DFT results

zinc blende InP, substitutional Ge impurity at the P site, charge 0, spin 1/2, about C1 symmetry, nucleus: In with 3 P at 2.56 to 2.57 Å and 1 Ge at 2.57 Å, 2.57 Å from the atom with the most spin / r²SCAN on HSE06 geometries (remark: sensitive to the k-mesh; the isotropic part lacks core polarization; in a test radical the isotropic part was over 25% off the all-electron value) / Fermi contact hyperfine parameter a of ¹¹⁵In -67.4 MHz / axial hyperfine parameter b for indium-115 (with A∥ = a + 2b) -1.73 MHz